Calculated properties

[rVV10] rhombohedral Ti3S5Se (R3, no. 146): N(E) within ~0.2 eV of E_F = 0.172 states/eV per atom, Hill shear modulus = 26.02 GPa, VRH-averaged elastic modulus E = 64.36 GPa, elastic tensor component C11 = 130.7 GPa, elastic tensor component C12 = 29.20 GPa, elastic tensor component C13 = 14.25 GPa
[LDA] LaAuGa6 (P4/mmm), +2% biaxial strain in the (100) plane: N(E) within ~0.2 eV of E_F = 0.271 states/eV per atom
[r2SCAN] monoclinic ordered Pt3Si0.5Ge1.5 (C2/m, no. 12), uniaxial [100] strain of +1.6%, laterally clamped: N(E) within ~0.2 eV of E_F = 0.361 states/eV per atom, strain energy = 3.385 meV atom⁻¹, longitudinal stress in uniaxial tension (+) or compression (−) = 4.141 GPa
[AM05] orthorhombic Zr2CuP (Amm2, no. 38): N(E) within ~0.2 eV of E_F = 0.609 states/eV per atom, average v_F = 3.702 10⁵ m/s, orientationally averaged unscreened plasma frequency = 3.755 eV, mean ρ_0 × λ over crystal directions = 13.90 10⁻¹⁶ Ω m²
[TPSS] orthorhombic PdAuAgIn (Pmmm, no. 47): N(E) within ~0.2 eV of E_F = 0.405 states/eV per atom, average v_F = 7.630 10⁵ m/s
[r2SCAN] hexagonal Ta4GeC2P (P-6m2, no. 187): N(E) within ~0.2 eV of E_F = 0.249 states/eV per atom
[PBEsol+SOC] rhombohedral Na2NiO2 (R-3m, no. 166): N(E) within ~0.2 eV of E_F = 0.490 states/eV per atom, highest spin moment of any atom = 1.071 μB, maximum magnitude of the site-projected orbital moment = 0.094 μB
[PBEsol+SOC] tetragonal MoRh3Al2 (P4/mmm, no. 123): N(E) within ~0.2 eV of E_F = 0.391 states/eV per atom
[r2SCAN] trigonal IrPt5Ni3 (P31m, no. 157): N(E) within ~0.2 eV of E_F = 0.697 states/eV per atom, spin polarization near the Fermi level = -28.56 %, highest spin moment of any atom = 1.139 μB
[r2SCAN] tetragonal rutile VO2: N(E) within ~0.2 eV of E_F = 0.454 states/eV per atom, spin polarization near the Fermi level = 100 %, highest spin moment of any atom = 0.960 μB
[r²SCAN+rVV10] trigonal TiSnTaS6 (P3m1, no. 156): N(E) within ~0.2 eV of E_F = 0.300 states/eV per atom
[PBEsol+SOC] cubic ScRu2Ga (Fm-3m, no. 225): N(E) within ~0.2 eV of E_F = 1.176 states/eV per atom, average v_F = 3.260 10⁵ m/s
[r2SCAN] trigonal TaMoSe3Te (P3m1, no. 156): N(E) within ~0.2 eV of E_F = 0.461 states/eV per atom
[LDA] trigonal NbTi2C2N (P3m1, no. 156): N(E) within ~0.2 eV of E_F = 0.342 states/eV per atom
[MS2] orthorhombic WP2, -2% (100) biaxial strain: N(E) within ~0.2 eV of E_F = 0.191 states/eV per atom
[v2-sregTM] rock-salt GaTe (Fm-3m), +6.75% shear strain between [001] and [110]: N(E) within ~0.2 eV of E_F = 0.425 states/eV per atom, average v_F = 10.38 10⁵ m/s
[r2SCAN] cubic HfNi3 (Pm-3m, no. 221) (remark: doubtful: the average over energy may be far from the value at the Fermi level itself, and can even change the other way): N(E) within ~0.2 eV of E_F = 0.299 states/eV per atom
[vdW-DF3-opt1] hexagonal Ni2Ge (P6_3/mmc, no. 194), +0.5% (11-20) biaxial strain: N(E) within ~0.2 eV of E_F = 0.612 states/eV per atom
[PBEsol] orthorhombic Ge2Sn4SiC (Amm2, no. 38), +1.6% [100] uniaxial strain: N(E) within ~0.2 eV of E_F = 0.228 states/eV per atom, strain energy = 1.183 meV atom⁻¹, longitudinal stress in uniaxial tension (+) or compression (−) = 1.000 GPa
[HSE06] cubic Si4C3Ge (P-43m, no. 215), +1% biaxial (001) strain at constant perpendicular cell length: N(E) within ~0.2 eV of E_F = 0.054 states/eV per atom
[SCAN] rhombohedral SrAu4P2 (R-3m, no. 166): N(E) within ~0.2 eV of E_F = 0.197 states/eV per atom
[LDA] L12 PtNi3 (Pm-3m), -2% biaxial strain in the (110) plane: N(E) within ~0.2 eV of E_F = 1.795 states/eV per atom, average v_F = 2.347 10⁵ m/s, spin polarization near the Fermi level = -39.65 %, highest spin moment of any atom = 0.488 μB
[PBEsol] TaTi3C2Si2 (Pmm2): N(E) within ~0.2 eV of E_F = 0.592 states/eV per atom, Hill shear modulus = 45.54 GPa, VRH-averaged elastic modulus E = 125.0 GPa, Poisson's ratio ν_H in the Hill approximation = 0.373, isotropic aggregate V_P = 6.008 km s⁻¹, polycrystalline transverse sound velocity = 2.704 km s⁻¹
[r²SCAN+SOC] cubic Zr6PdIn (Pm-3, no. 200): N(E) within ~0.2 eV of E_F = 1.110 states/eV per atom
[PBEsol] rhombohedral V4Nb (R-3m, no. 166), under 12 GPa pressure: N(E) within ~0.2 eV of E_F = 1.565 states/eV per atom
[r2SCAN] cubic Sr2TiAlO6 (Fm-3m, no. 225): N(E) within ~0.2 eV of E_F = 0.435 states/eV per atom
[r2SCAN] MnSn (P213): N(E) within ~0.2 eV of E_F = 0.710 states/eV per atom, spin polarization near the Fermi level = -42.89 %, highest spin moment of any atom = 3.858 μB
[HSE06] Rh3CuIn4 (P4/mmm): N(E) within ~0.2 eV of E_F = 0.239 states/eV per atom, Hill shear modulus = 54.36 GPa, VRH-averaged elastic modulus E = 144.8 GPa, elastic tensor component C11 = 202.0 GPa, elastic tensor component C12 = 123.7 GPa, elastic tensor component C13 = 114.5 GPa
[r²SCAN+D3(BJ)] triclinic ZrAuCl6 (P-1, no. 2), -3% (010) biaxial strain: N(E) within ~0.2 eV of E_F = 0.568 states/eV per atom, strain energy = 10.90 meV atom⁻¹, mean in-plane normal stress in the tension-positive convention = -2.391 GPa
[SCAN+rVV10] hexagonal YPtSn (P6_3mc, no. 186): N(E) within ~0.2 eV of E_F = 0.553 states/eV per atom
[LDA] orthorhombic Ca2Co2BSi (Immm, no. 71): N(E) within ~0.2 eV of E_F = 0.493 states/eV per atom
[PBEsol] hexagonal SrSb (P6_3/mmc, no. 194), at the lattice parameters of CaSb (remark: doubtful): N(E) within ~0.2 eV of E_F = 0.381 states/eV per atom, average v_F = 5.705 10⁵ m/s